* tetragonal K<sub>3</sub>V(O<sub>2</sub>)<sub>4</sub> in I-42m: r2SCAN meta-GGA density 2.88 g/cm³, energy above competing phases 159 meV/atom, cohesive energy 3.93 eV/atom
* Rh8IrAg3Zn12 in P4/mmm: r2SCAN meta-GGA density 10.68 g/cm³, energy above competing phases 4 meV/atom, cohesive energy 3.58 eV/atom, states at Fermi level 0.24 per eV per atom